{"formula": "Ag₃InGa₂Se₆", "sg": "C2/m, no. 12", "case": "uniaxial strain ε = +3% along [100]", "xc": "r2SCAN meta-GGA", "remark": "doubtful: the cells may differ in a second way, such as a distortion that only some of them made, so their differences needn't come from the stated change", "density of states within about 0.4 eV of the Fermi level [states/eV per atom]": 0.148, "energy relative to the unstrained cell [meV/atom]": -0.676, "uniaxial stress, positive in tension [GPa]": 0.903}
{"formula": "V₃W₆Mo₂", "sg": "C2/m, no. 12", "xc": "DFT-LDA", "density of states within about 0.4 eV of the Fermi level [states/eV per atom]": 0.519}
{"formula": "CoAuAgIn", "sg": "I-4m2", "case": "at 6 GPa", "xc": "r2SCAN+rVV10", "remark": "doubtful", "density of states within about 0.4 eV of the Fermi level [states/eV per atom]": 0.379, "largest spin moment on one atom [μB]": 1.861}
{"formula": "FeSi₄O₄", "sg": "Cmmm, no. 65", "xc": "r2SCAN+rVV10", "density of states within about 0.4 eV of the Fermi level [states/eV per atom]": 0.171, "spin polarisation near the Fermi level [%]": -11.19, "largest spin moment on one atom [μB]": 2.308}
{"formula": "In₂Al₄N₃As₃", "sg": "P3m1, no. 156", "xc": "WC", "density of states within about 0.4 eV of the Fermi level [states/eV per atom]": 0.096}
{"formula": "Hf₄Se₇Te", "sg": "P3m1, no. 156", "case": "ε_biax = -4.5% in the (0001) plane", "xc": "HSE06+D3(BJ)", "density of states within about 0.4 eV of the Fermi level [states/eV per atom]": 0.123}
{"formula": "InSbSe₄", "sg": "P1̄, no. 2", "xc": "rVV10", "density of states within about 0.4 eV of the Fermi level [states/eV per atom]": 0.402}
{"formula": "Ta₈BP₃", "sg": "P422, no. 89", "xc": "r2SCAN meta-GGA", "density of states within about 0.4 eV of the Fermi level [states/eV per atom]": 0.492}
{"formula": "GdCoPbSi2", "sg": "Ama2", "xc": "HISS", "density of states within about 0.4 eV of the Fermi level [states/eV per atom]": 0.257, "spin polarisation near the Fermi level [%]": 0.69, "largest spin moment on one atom [μB]": 7.110}
{"formula": "Cu₂ZnGeSTe₃", "sg": "Amm2, no. 38", "case": "pressure: 6 GPa", "xc": "r2SCAN meta-GGA", "density of states within about 0.4 eV of the Fermi level [states/eV per atom]": 0.258}
{"formula": "Ti5TaRu6", "sg": "Cmmm", "case": "on the lattice of Ti5TaCo6", "xc": "r2SCAN meta-GGA", "density of states within about 0.4 eV of the Fermi level [states/eV per atom]": 0.347}
{"formula": "Pd₃InSn₂Sb₆", "sg": "R3̄, no. 148", "xc": "optB88-vdW", "density of states within about 0.4 eV of the Fermi level [states/eV per atom]": 0.529}
{"formula": "Sc₃Sb₂Te", "sg": "P6₃/mmc, no. 194", "case": "uniaxially strained by +2% along [11̄00], zero transverse strain", "xc": "DFT (PBEsol)", "density of states within about 0.4 eV of the Fermi level [states/eV per atom]": 0.415, "energy relative to the unstrained cell [meV/atom]": 3.147, "uniaxial stress, positive in tension [GPa]": 2.121}
{"formula": "TiAlO₃", "sg": "Pnma, no. 62", "xc": "BEEF-vdW", "density of states within about 0.4 eV of the Fermi level [states/eV per atom]": 0.410, "spin polarisation near the Fermi level [%]": 99.68, "largest spin moment on one atom [μB]": 0.930}
{"formula": "Nb₅Ir₇", "sg": "Pmm2, no. 25", "case": "uniaxial strain ε = +2.4% along [010]", "xc": "rMS-RPBEl", "density of states within about 0.4 eV of the Fermi level [states/eV per atom]": 0.805}
{"formula": "Au₃NbTe₄", "sg": "Imm2, no. 44", "xc": "r2SCAN meta-GGA", "density of states within about 0.4 eV of the Fermi level [states/eV per atom]": 0.338, "energy relative to the P-43m order [meV/atom]": 161.9}